Q: What does DFT (PBEsol) give for a GaNi2La(10-10) slab [R-3m] (t_film = 12.0 Å)?
A: The density of states within about 0.2 eV of the Fermi level is 0.717 states/eV per atom.

Task: estimate the LAK result for the I_i⁰ defect in AuPb2I7 [P-1] (30 atoms per supercell) (remark: doubtful).
Answer: theoretical widest gap near the Fermi level 0.497 eV

Q: What does rev-vdW-DF2 give for the C_N⁰ defect (site 2 of 3) in Zr4Hf2CN5 [Pmmm] (48 atoms per supercell)?
A: The density of states within about 0.4 eV of the Fermi level is 0.298 states/eV per atom.

Q: What does hybrid DFT (HSE06) give for Pb2SnSTe2 [P-3m1]?
A: The theoretical band gap is 0.60 eV.

Task: estimate the DFT (LDA) result for the V_Hg⁰ defect (next to 2 S and 2 Te) in ordered Cd0.5Hg0.5S0.25Te0.75 [P1] (32-atom cell, chemical potentials of the pure elements) (remark: doubtful: it includes the strain energy of another functional's geometry).
Answer: defect formation energy 2.17 eV

Task: estimate the MACE-MPA-0 (machine-learned potential) result for the V_Rh⁰ defect in RhFe7 [R-3m] (in the iron-rich limit, using a cell of 32 atoms).
Answer: defect formation energy 2.09 eV

Task: estimate the DFT (PBEsol) result for an AlFe3Sc2(10-10) slab [P63/mmc] (t_film = 8.6 Å).
Answer: surface energy 2.16 J/m2

Q: What does hybrid DFT (HSE06) give for AuPt [P63/mmc]?
A: The theoretical band gap is 0.00 eV.
When Au0.5Pt0.5 (alloy) is measured, the band gap is 0 eV (metallic, no gap).

Task: estimate the MACE-MPA-0 (machine-learned potential) result for the V_O⁰ defect (site 2 of 3) in ZrY2O5 [C2/c] (32-atom cell, chemical potentials of the pure elements).
Answer: defect formation energy 6.45 eV

Task: estimate the AM05 result for Mo3NbN4 [P3m1].
Answer: density of states within about 0.4 eV of the Fermi level 0.370 states/eV per atom

Q: What does hybrid DFT (HSE06) give for the (101) surface of Ag2HgI4 [I-42m] (11.3 Å film)?
A: The ionization energy is 6.60 eV.

Task: estimate the DFT (PBEsol) result for AlSc2Ag3O6 [C2/m].
Answer: static permittivity 12.5